Simulation summary

## C vacancy with added 2 H near the interface of SiO2 on the polar faces of 4H-SiC, 3.8 Å into the 4H-SiC from interface 1, the Si face, (0001), of 4H-SiC against SiO2
HSE results
remark: one site in one model; this method missed its lab check
E(+2/+1) − E_V in terms of the 4H-SiC valence band edge: 1.39 eV
E(+1/0) − E_V in terms of the 4H-SiC valence band edge: 1.53 eV
E(0/-2) − E_V in terms of the 4H-SiC valence band edge: 2.92 eV